* Be2CON2 (space group P63/mmc, No. 194): r2SCAN+rVV10 ρ 2.32 g/cm3, formation energy ΔEcp relative to the most competing phases 88 meV/atom, cohesive energy Ec 6.00 eV per atom
* LiCoNi4Ga2 (space group R-3m), (01-15) surface: GGA-PBEsol γ_surf 1.8 J/m²
* NbRh3 (space group Pm-3m): r²SCAN magnetization M 0.0 μB per atom
* LiCoMn2S4 (space group I-42m, No. 121), (110)-oriented surface: r²SCAN work function Φ 5.6 eV
* VMoSiO5 (space group C2/c, No. 15): r2SCAN+U formation energy ΔEcp relative to the most competing phases -11 meV/atom
* ZnPt3O4 (space group Cmmm, No. 65): r²SCAN ρ 11.73 g/cm3, formation energy ΔEcp relative to the most competing phases 103 meV/atom, cohesive energy Ec 4.43 eV per atom
* SrGeO2 (space group P-1, No. 2): r²SCAN formation energy per atom -2.3 eV per atom
* CBi2 (space group P-3m1, No. 164): r2SCAN+rVV10 ρ 8.68 g/cm3, formation energy ΔEcp relative to the most competing phases 42 meV/atom, cohesive energy Ec 4.23 eV per atom, N(EF) 0.12 per eV per atom
* MnVO4 (space group P21, No. 4): r2SCAN+U shear elastic modulus 51 GPa, modulus of elasticity 132 GPa
* Mn3Pd (space group P4/mmm, No. 123): PBEsol+DMFT at 600 K with a fixed double counting, paramagnetic theoretical paramagnetic-phase band gap from dynamical mean-field theory 0.0 eV, maximum instantaneous local moment along a single axis (DMFT) 3.86 μB, maximum persistent local magnetic moment along one axis in the paramagnetic state (DMFT) 3.70 μB
* PtGaAlO5 (space group P-1, No. 2): r²SCAN theoretical direct band gap 1.87 eV
* CoAlB (space group Pnma, No. 62): PET-MAD, harmonic, on a structure that the potential relaxed and DFT didn't minimum optical mode frequency at Γ from a machine-learning force field (MLFF, imaginary modes negative) 196 1/cm, highest Γ-point phonon frequency without LO-TO splitting (machine-learning potential) 601 1/cm, phonon ω_min over cell-doubling q (ML potential, < 0 if imaginary) 119 1/cm, frequency of the most unstable phonon mode with a machine-learned interatomic potential (negative, or 0 if all modes are stable) 0 1/cm, maximum phonon frequency (machine-learning potential) 640 1/cm, average vibrational frequency calculated with a machine-learned force field 359 1/cm
* InAlNbTe5 (space group P21, No. 4), spin polarization neglected: r2SCAN+rVV10 ρ 5.50 g/cm3, cohesive energy Ec 3.68 eV per atom, N(EF) 0.279 per eV per atom
* Fr2RbScF6 (space group Fm-3m, No. 225), (110)-oriented surface: r²SCAN ionisation energy 7.5 eV
* NiCu2GeP4 (space group P21/c): r2SCAN+rVV10 magnetization M 0.0 μB per atom
* AsTeF (space group Cmc21): r2SCAN+rVV10 formation energy per atom -0.9 eV per atom